Computed values

LAK ΔSCF on r2SCAN geometries run on amorphous InGaZnO4 quenched at 3 K/ps, O atom (of a hydroxyl; neighbours Ga at 1.96 Å (which has 5 O), In at 2.40 Å (6 O), In at 2.53 Å (4 O), In at 2.57 Å (6 O); H at 1.026 Å; 1.03 Å from the defect) at interstitial H (charge -1; as a hydroxyl; nearest metals In at 2.3 Å, Ga at 2.5 Å, In at 2.5 Å, Ga at 2.8 Å and Zn at 3.0 Å) (remark: a learned potential made the glass; metals trap two of the electrons, and in HSE06 such forms are almost never as stable as charge +1; without the cell's charged background, about 0.2 eV higher per unit of positive charge) finished: XPS chemical shift ΔE_b of the O 1s level relative to its mean in the defect-free film = 0.82 eV
r2SCAN ΔSCF on r2SCAN+rVV10 geometries run on a-SiO2 (4.1 OH/nm²), O atom (in a molecule with no bond to the surface; bonded to H and C; accepting an H bond from O, donating an H bond to O) of intact adsorbed BuOH, coverage 0.69 per nm² (remark: not checked against measurements; one small patch, and a learned potential made the glass; the surface is metastable, as it has a lower form) finished: core-level O 1s binding-energy shift (relative to O bonded to H and C in gaseous BuOH) = -0.18 eV, initial-state part of the O 1s shift (relative to O bonded to H and C in gaseous BuOH) = 0.97 eV, final-state (screening) part of the O 1s shift (relative to O bonded to H and C in gaseous BuOH) = -1.15 eV